Calculated properties

With r2SCAN+rVV10, we obtain for Sr2La2O5 (#166) an incompressibility of 102 GPa.
With r2SCAN, we obtain for Cu2Cd5InS8 (P2) an incompressibility of 65 GPa.
With r2SCAN, we obtain for LiMnPd2 (#225) (remark: the magnetic order is undecided) a net magnetic moment μ of 1.16 μB/atom.
Calculations on In8Al4SbAs11 (#6) with r2SCAN+rVV10 yield an E_f of -0.41 eV atom⁻¹.
With r2SCAN, we obtain for KBeB3O6 (#20) a net magnetic moment μ of 0.00 μB/atom.
With r2SCAN+rVV10, we obtain for Al2Hf3N6 (#166) a net magnetic moment μ of 0.00 μB/atom.
With r2SCAN, we obtain for a (121)-oriented orthorhombic DyAlO3 surface (remark: 4f levels left out) an ionization energy of 6.68 eV.
Calculations on a carbon-for-nitrogen substitution (C_N) in Zn3Ga4Al3Ge3N13 (#4) with the study of a defect (r2SCAN, against HSE06's band edges) yield a mid-gap defect formation energy in the most favourable chemical-potential limit of 1.92 eV.
With r2SCANh, we obtain for BaPb2Hf2S7 (#36) a computed direct band gap of 2.00 eV, a ρ_calc of 6.16 g/cm3 and a signed distance to the hull of all other phases (positive above) of 37 meV/atom.
Calculations on a (110)-oriented ZrTaRu2 surface (#225) with r2SCAN+rVV10 yield a work function of 4.43 eV.
With r2SCAN+rVV10, we obtain for Sr2Si5N8 (#62) a modulus of elasticity in shear of 103 GPa and a tensile modulus of 256 GPa.
Calculations on wurtzite BeTe (P63mc) (gap: HSE06, wavelength: 498, thickness: 500) with r2SCAN with spin-orbit coupling, by independent particles and with the shift to HSE06's gap yield a difference in optical absorption threshold between polarizations including spin-orbit interaction of 0.12 eV, an absorption coefficient at 498 nm with SOC of 0 per μm, a maximum theoretical photovoltaic efficiency of a 500 nm thick absorber layer including spin-orbit coupling of 0.2 %, an electronic part of the relative permittivity at the IPA level with spin-orbit effects of 6.79 and an Abbe number with SOC of 15.2.
With r2SCAN, we obtain for a neutral sulfur vacancy (V_S) in LiMgSiS (#166) a net magnetic moment of the vacancy supercell relative to the pristine supercell of 0.00 Bohr magnetons.
Calculations on HfTiN (#31) with r2SCAN yield a ρ_calc of 9.62 g/cm3, a signed distance to the hull of all other phases (positive above) of 50 meV/atom, an E_coh of 6.64 eV atom⁻¹ and a total density of states (TDOS) at EF of 0.44 per eV per atom.
With r2SCAN, we obtain for half-Heusler HfRhAs (#216) an E_f of -1.09 eV atom⁻¹.
With r2SCAN, we obtain for Ni10CuZn7TlTe2 (#107) a ρ_calc of 8.71 g/cm3, an E_coh of 3.40 eV atom⁻¹ and a total density of states (TDOS) at EF of 0.494 per eV per atom.
Calculations on Rb4Mo14N21 (P-6) with r2SCAN yield an incompressibility of 152 GPa.
With r2SCAN+rVV10, we obtain for a (010)-oriented NaSc6RuI12 surface (#1) a CO bond length after adsorption of 1.125 angstrom.
Calculations on Cs2RbLuH6 (#87) with HSE06 yield a computed band gap of 3.97 eV.
Calculations on GaO (#187) with G₀W₀@r2SCAN yield a quasi-particle gap from single-shot GW of 2.58 eV.
With r2SCAN+rVV10, we obtain for Sn4Te3Se (#221) a net magnetic moment μ of 0.00 μB/atom.
With r2SCAN+rVV10, we obtain for K3ScBr6 (#148) a modulus of elasticity in shear of 5 GPa and a tensile modulus of 14 GPa.
Calculations on Sc7Sb3Te6 (#162) with r2SCAN+rVV10 yield a modulus of elasticity in shear of 31 GPa and a tensile modulus of 78 GPa.
With r2SCAN+rVV10, we obtain for a (001)-oriented Y2O2Te surface (#139) (alternative termination) (remark: may be polar) a γ_surf of 1.83 J m⁻².